Task: estimate the r²SCAN result for AlBeNa3Si2O8(011) (space group P2_12_12) (2 O termination above Be).
Answer: surface energy per unit area 1.06 J m⁻²

Q: What does r²SCAN give for a neutral W vacancy in WRu3 (space group P-6m2) (W-rich)?
A: The unrelaxed defect formation energy is 2.51 eV and the ΔM_net is 0.0 μB.

Task: estimate the r²SCAN result for AlNaF4(010) (space group Cmcm) (Na termination above 2 F).
Answer: surface energy per unit area 0.32 J m⁻²

Q: What does r2SCAN+rVV10 give for ordered Ba0.5Sr0.5As(10-11) (space group P-62m) (Sr termination above BaAs and, on the other side, BaAs termination above SrAs)?
A: The mean surface excess energy per unit area is 0.80 J m⁻² and the mean direction-averaged surface stress (tensile positive) is 0.3 N/m.